r2SCAN meta-GGA predicts that an ordered substitutional alloy with In occupying 1/2 of the Ga sites in GaN (space group P6_3mc) (wurtzite phase, neutral GaInN2 cell with P3m1 symmetry, In ordered in complete (0001) layers, under uniaxial tensile stress along [0001]) has a smallest indium–nitrogen separation at maximum stress between atoms that were neighbours at zero strain of 2.14 Å, a maximum In–N bond length at peak stress (bonds as defined in the unstrained crystal) of 2.54 Å, a smallest gallium–nitrogen separation at maximum stress between atoms that were neighbours at zero strain of 2.02 Å and a maximum Ga–N bond length at peak stress (bonds as defined in the unstrained crystal) of 2.15 Å.